First-principles data

AmCN2Cl (P2_1/m, no. 11) by r2SCAN meta-GGA -> average electron effective mass 9.00 m0
Fr3LaSb2O6 (P-3m1) by r2SCAN meta-GGA -> average electron effective mass 2.10 m0
fluorite neptunium dioxide by r2SCAN meta-GGA -> average electron effective mass 2.80 m0
Ga2CdBr2Cl6 (P-3, no. 147) by r²SCAN+rVV10 -> average electron effective mass 0.48 m0
Na4CaH6 (Cmcm) by r2SCAN meta-GGA -> average electron effective mass 0.68 m0
Sc3CeLi4Se8 (R-3m, no. 166) by r2SCAN meta-GGA -> average electron effective mass 0.71 m0
U2O2IBr (P4mm, no. 99) by r²SCAN+rVV10 -> average electron effective mass 4.00 m0
Ca2GaRuO6 (P21/c) by r2SCAN meta-GGA -> average electron effective mass 2.30 m0
ScSeAt (Pmmn) by r²SCAN+rVV10 -> average electron effective mass 1.80 m0
PdCa3P2 (Pnma, no. 62) by r2SCAN meta-GGA -> average electron effective mass 1.00 m0
Ga3TlK2F12 (R-3m, no. 166) by r2SCAN meta-GGA -> average electron effective mass 1.40 m0
PbCdS2 (R-3m) by r2SCAN meta-GGA -> average electron effective mass 0.25 m0
CeAuSn (P63mc) by r2SCAN meta-GGA -> average electron effective mass 0.88 m0
C12H14N4O6Zn (P-1) by r²SCAN+rVV10 -> average electron effective mass 2.00 m0
Ag2Sr5O8 (I4/mmm, no. 139) by r2SCAN meta-GGA -> average electron effective mass 0.62 m0
europium hydride bromide (P4/nmm, no. 129) by r2SCAN meta-GGA -> average electron effective mass 0.61 m0